| Formula | Case | Method | Remark | kB T² d ln k_des/dT for molecular desorption at 250 °C [eV] | log10 of the molecular desorption rate constant in s⁻¹ at 150 °C | log10 of the molecular desorption rate constant in s⁻¹ at 250 °C | log10 of the molecular desorption rate constant in s⁻¹ at 350 °C |
|---|---|---|---|---|---|---|---|
| hydroxylated monoclinic HfO2(-111), with 2.3 terminal OH and 2.3 bridging OH per nm² | HfCl4 adsorbed on a full inhibitor layer of butanethiol (bound by BuSH + OH* → C4H9S* + H2O; 3.8 per nm²), 1.31 nm² cell | transition-state theory on ωB97M-V//r2SCAN+rVV10 | not checked against measurements; it binds more strongly between the inhibitors; rates may be too high at low temperature; with estimated vibrations | 1.16 | 4.5 | 7.2 | 9.0 |